Simulation summary

According to r²SCANh, Ba<sub>4</sub>Nb<sub>2</sub>O<sub>9</sub> (P6<sub>3</sub>/m, No. 176) has a high-frequency relative permittivity of 3.61, a lowest zone-center optical phonon frequency of 41 1/cm and a highest phonon frequency at Γ with the non-analytical term correction of 808 1/cm.
At the r²SCAN+rVV10 level, La2O2(SO4) (C2/c) shows a formation energy from the elements of -3.02 eV per atom.
According to a learned potential, quasi-harmonic to first order, on a structure that the potential relaxed and DFT didn't, MgZr<sub>2</sub>O<sub>5</sub> (Cmcm, No. 63) has an α<sub>c</sub> (300 K, MLIP) of 8.3 10⁻⁶/K.
According to r2SCAN, Sc<sub>4</sub>SbTe<sub>3</sub> (P6<sub>3</sub>/mmc, No. 194) has a calculated E<sub>gap</sub> of 0.00 eV.